Computed values

DFT (PBEsol) predicts that FeIrPt₆ (space group I4/mmm, #139) has a lowest optical phonon at the zone centre (negative if imaginary) of 85.79 cm⁻¹.
GW (G0W0 from r2SCAN) predicts that CH₃F (space group P2₁/c, #14) (under 4 GPa) (remark: doubtful: the cells may differ in a second way, such as a distortion that only some of them made, so their differences needn't come from the stated change) has a computed smallest direct gap of 11.44 eV.
DFT (PBEsol) gives GePt₃W₂ (space group Cm, #8) an energy of formation of -0.13 eV per atom.
DFT (PBEsol) predicts that TiV₅ (space group P3̄m1, #164) has a volume of 13.6 Å³ per atom.
MACE-MPA-0 (machine-learned potential) predicts that Ba2FeNbO6 (space group P4/mmm) (started as Cm) has a volume of 14.0 Å³ per atom.
DFT (r2SCAN) gives tantalum (space group Fd3̄m, #227) a density of 16.13 g/cm³, a mean distance to the nearest neighbour of 2.859 Å, a lattice constant a of 7.647 Å and a mean distance from the Ta site to its first shell of neighbours of 2.990 Å. When Ta (Im-3m) is measured, the density is 16.4 g/cm³ (near STP).
DFT (PBEsol) gives Mg2Ag3Cd3 (space group P-6m2) (remark: without LO-TO splitting) a top optical phonon of 246 cm⁻¹.
HSE06+D3(BJ) gives W3VS7Te (space group P3m1) (spins ferromagnetic) a net moment of 0.08 μB per atom.
MACE-MPA-0 (machine-learned potential) predicts that Cu₃O₂ (space group R3̄m, #166) has a bulk modulus of 32 GPa.
MS0 predicts that AgAlCdTe₃ (space group Cm, #8) (+1.6% (001) biaxial strain) has a mean electron mass of 0.11 electron masses.
DFT-LDA predicts that ditantalum nitride (space group P3̄1m, #162) has a density of states within about 0.2 eV of the Fermi level of 0.358 states/eV per atom.
hybrid DFT (HSE06) gives MgScSn₆ (space group P4/mmm, #123) (remark: doubtful) a density of states within about 0.2 eV of the Fermi level of 0.363 states/eV per atom.
DFT-LDA predicts that CdIr₂Sc (space group Fm3̄m, #225) has a volume of 15.8 Å³ per atom.
DFT (PBEsol) gives AsCaCd (space group C2/m, #12) a lowest optical phonon at the zone centre (negative if imaginary) of 67.42 cm⁻¹, a mean electronic relative permittivity of 12.51 and a long-wavelength refractive index (mean over directions) of 3.536.
DFT (r2SCAN) predicts that NbW4CrN6 (space group P-6m2) (spins alternating (0001) planes) has a density of 13.04 g/cm³ and a mean distance to the nearest neighbour of 2.161 Å.
hybrid DFT (HSE06) predicts that FeIr3 (space group P63/mmc) (on the lattice of WIr3) has a density of states within about 0.2 eV of the Fermi level of 0.624 states/eV per atom, a spin polarisation near the Fermi level of 7.38 % and a largest spin moment on one atom of 3.623 μB.